{"formula": "YNiRhGa2", "sg": "P4/nmm", "xc": "r2SCAN", "elastic modulus c11 [GPa]": 193, "elastic modulus c12 [GPa]": 80.0, "elastic modulus c13 [GPa]": 111, "elastic modulus c33 [GPa]": 171, "elastic modulus c44 [GPa]": 40.6, "elastic modulus c66 [GPa]": 46.3}
{"formula": "C10H12MnN2O8S2", "sg": "P21/c", "xc": "r2SCAN+rVV10", "elastic modulus c44 [GPa]": 7.3, "elastic modulus c55 [GPa]": 11.2, "elastic modulus c66 [GPa]": 13.3, "elastic modulus c15 [GPa]": 16.0, "elastic modulus c25 [GPa]": 6.9, "elastic modulus c35 [GPa]": 7.6}
{"formula": "CuBaF6", "sg": "P-1", "xc": "r2SCAN", "elastic modulus c24 [GPa]": 7.0, "elastic modulus c25 [GPa]": 5.9, "elastic modulus c26 [GPa]": 1.6, "elastic modulus c34 [GPa]": 10.1, "elastic modulus c35 [GPa]": 5.8, "elastic modulus c36 [GPa]": 6.9}
{"formula": "TiMg2GeN4", "sg": "Pmn21", "xc": "r2SCAN", "elastic modulus c11 [GPa]": 283, "elastic modulus c12 [GPa]": 111, "elastic modulus c13 [GPa]": 105, "elastic modulus c22 [GPa]": 263, "elastic modulus c23 [GPa]": 106, "elastic modulus c33 [GPa]": 212}